DFT-r2SCAN predicts that sigma-5 (210)[001] symmetric tilt grain boundary in fcc Rh with Mo impurity (solute at the Rh site with the most free volume, 1 atom per 0.81 nm²) (remark: this method missed its lab check) has a solute segregation energy, referenced to a substitutional site in bulk Rh (negative values favour segregation) of 0.42 eV.